{"compound": "Nb2Mn3Ge", "space_group": "P63/mmc", "method": "DFT (PBEsol)", "N(E) within ~0.4 eV of E_F [states/eV per atom]": 1.070, "spin polarization ratio near the Fermi energy [%]": 46.09, "maximum local spin moment [μ_B]": 1.043}
{"compound": "V15Rh", "space_group": "Pm-3m", "system": "neutral V vacancy (site 1 of 4), 32-atom cell", "method": "MS-B86bl", "N(E) within ~0.4 eV of E_F [states/eV per atom]": 1.287}